When dissolved Sb in TaC [Fm-3m] (rich limits set by the pure elements or spontaneous vacancies, ignoring other compounds) is calculated with PBEsol on r2SCAN geometries (remark: not checked against measurements), the equilibrium activation energy of diffusion as an interstitial, from its most stable site (Ta-rich) is 12.13 eV and the equilibrium activation energy of diffusion as an interstitial, from its most stable site (C-rich) is 12.56 eV.